We ran r²SCAN on an O atom (bonded to 2 In, 1 Ga and 1 Zn; 3.71 Å from the defect) at interstitial H (charge +1; as a hydroxyl; nearest metals Ga at 2.3 Å, Zn at 2.5 Å, Zn at 2.5 Å, In at 2.6 Å and Zn at 2.7 Å) in a-InGaZnO4 (remark: not checked against measurements; a learned potential made the glass; without the cell's charged background, about 0.2 eV higher per unit of positive charge; with the core hole its sign may differ) and found that its ΔEB(O 1s, initial state) with respect to the pristine-film O average is 0.59 eV and its O 1s BE shift (initial state only, same atom, defective minus pristine) is 0.18 eV.